Simulation summary

crystal  symmetry  method  cohesive energy correction ΔE_coh from AFQMC [eV/atom]
lithium indium oxide Li5InO4  Pmmn  AFQMC on cohesion (against r2SCAN)  0.06